Calculated properties

Calculations on the reaction O-H* + Hf(MeCp)2Me(OMe) → O-Hf(MeCp)2Me* + MeOH (Hf(MeCp)2Me(OMe) = methoxo(methyl)bis(methylcyclopentadienyl)hafnium) at a full inhibitor layer of bis(dimethylamino)dimethylsilane (bound by SiMe2(NMe2)2 + H* → SiC4H12N* + C2H7N; 1.7 per nm²), less one molecule per cell, on amorphous HfO2 with 6.7 OH per nm² (1.19 nm² cell) with r²SCAN+rVV10 (remark: not checked against measurements; a spectator ligand has slipped on or left its metal; one patch of a glass that a learned potential made) yield a ΔE_rxn (separated reactants → adsorbed products) of -0.43 eV.
With PBE0-D3(BJ)//ωB97X-D3(BJ), we obtain for the gas-phase dissociative ionization e⁻ + Ir(C5Me5)(C2H4)2 → Ir(C5Me5)(C2H4)⁺ + C2H4 + 2 e⁻ (remark: not checked against measurements) a reaction threshold energy from thermochemistry at 0 K of 8.23 eV.
Calculations on gaseous RhOBr2⁻ (triplet, anion of: dibromooxorhodium) with ωB97X-D3(BJ) yield a ZPVE of 0.105 eV.
Calculations on gas-phase negative ion formation via e⁻ + ZrH2Cl2 → ZrHCl2 + H⁻ with B2GP-PLYP-D3(BJ)//ωB97X-D3(BJ) (remark: not checked against measurements) yield a reaction threshold energy from thermochemistry at 0 K of 2.41 eV.